First-principles data

PBEsol on HSE06 geometries predicts that N on O's site in α-quartz GeO2 (space group P3121) (charge 0, spin 1/2, about C1 symmetry) has a total spin population on the Ge atoms of 0.00 electrons, a total spin population on the N atoms of 0.87 electrons and a total spin population on the O atoms of 0.13 electrons.
DD-PBE0 on HSE06 geometries predicts that the point defect Geᵢ in diamond cubic silicon (space group No. 227) (defect charge +1, electron spin 1/2, point symmetry close to C_3v) (remark: this charge is never the stable one; probably depends on the cell's size) has a total spin population on the Ge atoms of 0.15 electrons and a total spin population on the Si atoms of 0.85 electrons.